DFT results

- Tl<sub>2</sub>HgBr<sub>4</sub> (C2/m), (001) facet, 7.4 Å thin film: DFT (PBEsol) surface energy γ 0.06 J/m2
- Nb3In (Pm-3n), Re substituting for Nb, 1 in 24: PET-OMAD-S (machine-learned potential) substitution energy E<sub>sub</sub> 0.18 eV
- Ta6NbCo6 (R-3m): DFT (PBEsol) compression modulus 247 GPa
- B4P2AsSb (Cm): DFT (PBEsol) (remark: without LO-TO splitting) highest-frequency Γ mode without LO–TO splitting 785 cm^-1